Calculated properties

Compound	Space group	Case	Theory	Remark	Result
initially bare α-quartz SiO2(0001), closed by siloxane bridges, after replacing 3.5 O per nm² by 2 Cl each	-	removal of one surface atom as SiCl4(g), 1.44 nm² cell	r2SCAN+rVV10	not checked against measurements; a rebuilt layer, which a real surface needn't reach; an upper bound	E_rem, lowest value among the sites found, any ligands sourced from the surface 4.79 eV
NiAl	Pm-3m	Li migration by the vacancy mechanism, on Ni's site, paired with a vacancy of Ni	optB86b-vdW on r2SCAN geometries	not checked against measurements; an upper bound; activation energies built on it missed their lab check	E_m (3D) 2.55 eV; highest saddle-point energy for solute jumps, relative to the most stable solute–vacancy pair 1.69 eV
SiF adsorbed on PtSi(011) with Si termination (axes b < a < c)	-	slab area 1.58 × 10⁻¹⁴ cm² per cell	r2SCAN+rVV10//rev-vdW-DF2	not checked against measurements	integral formation energy per adsorbate at 0.6 nm⁻² coverage, vs. HF(g), SiH4(g) and H2(g) -1.48 eV; integral formation energy per adsorbate at 2.5 nm⁻² coverage, vs. HF(g), SiH4(g) and H2(g) -1.64 eV; integral formation energy per adsorbate at 7.6 nm⁻² coverage, vs. HF(g), SiH4(g) and H2(g) -1.61 eV; integral formation energy per adsorbate at 10.1 nm⁻² coverage, vs. HF(g), SiH4(g) and H2(g) -1.51 eV; integral formation energy per adsorbate at 11.4 nm⁻² coverage, vs. HF(g), SiH4(g) and H2(g) -1.37 eV; integral formation energy per adsorbate at 12.0 nm⁻² coverage, vs. HF(g), SiH4(g) and H2(g) -1.29 eV
gas-phase reaction AuMe(C2Me2) → AuMe + butyne	-	C2Me2: 2-butyne, butyne: 2-butyne	CCSD(T)//PBE0-D3(BJ)	-	BDE at 298 K 111.3 kJ/mol
gaseous SiH2(thf)	-	name: dihydrido(tetrahydrofuran)silicon	ωB97M-V//ωB97X-D3(BJ)	-	Si 3p character of the orbital vacated on vertical ionization 63 %; Si 3s character of the orbital vacated on vertical ionization 23 %; H 1s character of the orbital vacated on vertical ionization 11 %; RMS radius of the orbital vacated by vertical ionization 1.6 Å
TiN (100), bare	-	reaction InCp → In* + C5H5* (InCp = (cyclopentadienyl)indium), 1.16 nm² of surface per supercell	RPBE//r2SCAN+rVV10	r2SCAN+rVV10 missed its lab check on barriers; a lower path may exist; its electronic state is in doubt	activation barrier from the adsorbed state 0.65 eV
the gas-phase oxidative addition Ir(CH2CHCH2)(CO)3 + HCl → IrH(CH2CHCH2)Cl(CO)3	-	-	ωB97X-D3(BJ)	-	entropy of activation at 298 K and 1 bar (singlet pathway, from separated reactants) -128.2 J/(mol K); vibrational zero-point component of Δ‡H on the singlet PES referenced to the separated reactants -2.3 kJ/mol
gas-phase dissociation SnCl3(OPh)⁺ → SnCl2(OPh)⁺ (rearranged) + Cl	-	-	ωB97M-V//ωB97X-D3(BJ)	not checked against measurements	E_diss at 0 K 2.69 eV